Simulation summary

Compound, Symmetry, System, Method, Remark, Result
orthorhombic Fe1 Nb1 Ta1, "Imma, No. 74", -, DFT-r2SCAN, -, lowest optical phonon at the zone centre (negative if imaginary) -34.74 cm⁻¹
NiCu4, I4/m, +1.2% biaxial strain in the (001) plane, DFT-HSE06, without LO-TO splitting, top optical phonon 224 cm-1